Simulation summary

When MoMnCo<sub>21</sub>B<sub>6</sub> [F-43m] is calculated with DFT-r2SCAN, the saturation magnetization is 1.25 T and the electron spin polarisation at ε<sub>F</sub> is -56 %.
When CaCoNi<sub>2</sub>Ga<sub>4</sub> [R-3m] is calculated with DFT-r2SCAN, the saturation magnetization is 0.11 T and the electron spin polarisation at ε<sub>F</sub> is 2 %.
When EuNi<sub>6</sub>S<sub>8</sub> [R-3] is calculated with DFT-r2SCAN, the saturation magnetization is 0.23 T and the electron spin polarisation at ε<sub>F</sub> is 88 %.
We ran r2SCAN+U+rVV10 on MnF5 [P21] and found that its saturation magnetization is 0.32 T.
When LiCrP<sub>2</sub>O<sub>7</sub> [P2<sub>1</sub>] is calculated with r2SCAN+U, the saturation magnetization is 0.28 T.
When Cs<sub>2</sub>NpO<sub>2</sub>(SO<sub>4</sub>)<sub>2</sub> [P2<sub>1</sub>/c] is calculated with DFT-r2SCAN, the saturation magnetization is 0.043 T.
We ran r2SCAN+U on Cs<sub>2</sub>KPu<sub>3</sub>O<sub>12</sub> [R-3m] and found that its saturation magnetization is 0.035 T.
We ran r2SCAN+U+rVV10 on Ag3MoI2Br6 [C2/m] and found that its saturation magnetization is 0.051 T and its electron spin polarisation at ε<sub>F</sub> is 11 %.
We ran r2SCAN+U on NaTiVF6 [C2/c] and found that its saturation magnetization is 0.20 T.
When La7YCo3 [P3m1] is calculated with DFT-r2SCAN, the saturation magnetization is 0.016 T and the electron spin polarisation at ε<sub>F</sub> is 2 %.
We ran DFT-r2SCAN on Ni4Zn9 [I-43m] and found that its saturation magnetization is 0.039 T and its electron spin polarisation at ε<sub>F</sub> is -13 %.
We ran r2SCAN+U on K<sub>2</sub>NpSnCl<sub>8</sub> [P2/m] and found that its saturation magnetization is 0.086 T.
We ran DFT-r2SCAN on CsRbCuF6 [C2] and found that its saturation magnetization is 0.060 T.
We ran DFT-r2SCAN on PuGa<sub>2</sub> [P6/mmm] and found that its saturation magnetization is 1.11 T and its electron spin polarisation at ε<sub>F</sub> is 33 %.
When V<sub>5</sub>Fe<sub>5</sub>Si<sub>6</sub> [Amm2] is calculated with DFT-r2SCAN, the saturation magnetization is 0.29 T and the electron spin polarisation at ε<sub>F</sub> is -3 %.
We ran DFT-r2SCAN on Yb<sub>3</sub>B<sub>5</sub>O<sub>12</sub> [Pmna] and found that its saturation magnetization is 0.19 T.
When K<sub>3</sub>Ce<sub>3</sub>InSe<sub>8</sub> [R-3m] is calculated with r2SCAN+rVV10, the saturation magnetization is 0.049 T and the electron spin polarisation at ε<sub>F</sub> is 100 %.
We ran DFT-r2SCAN on Sc<sub>8</sub>Ag [I4/mmm] and found that its saturation magnetization is 0.088 T and its electron spin polarisation at ε<sub>F</sub> is 32 %.
When GdUIr2 [P21/m] is calculated with DFT-r2SCAN, the saturation magnetization is 1.23 T and the electron spin polarisation at ε<sub>F</sub> is 33 %.
When CeS2 [Pnma] is calculated with DFT-r2SCAN, the saturation magnetization is 0.17 T and the electron spin polarisation at ε<sub>F</sub> is 97 %.
When Na2BaVSe4 [I-42m] is calculated with r2SCAN+rVV10, the saturation magnetization is 0.052 T and the electron spin polarisation at ε<sub>F</sub> is 100 %.
When NaNiRuF<sub>6</sub> [C2/m] is calculated with r2SCAN+U, the saturation magnetization is 0.083 T.
We ran r2SCAN+rVV10 on CeEuTe<sub>4</sub> [P4mm] and found that its saturation magnetization is 0.48 T and its electron spin polarisation at ε<sub>F</sub> is 84 %.
When MnNi<sub>2</sub>Au [P4/mmm] is calculated with DFT-r2SCAN, the saturation magnetization is 1.18 T and the electron spin polarisation at ε<sub>F</sub> is -58 %.